Task: estimate the r²SCAN result for C substituting for O, with H added, near the a-Al2O3/a-InGa3Zn2O8 interface (z = 5.9 Å into amorphous InGa3Zn2O8, with z = 0 at interface 1) (remark: one site in one model; one charge is only metastable; the glass itself may hold the carrier; includes a wider rearrangement of the stack; the same calculation in HSE06 missed its lab check).
Answer: transition level above valence band of amorphous InGa3Zn2O8 (+3/+2) 2.25 eV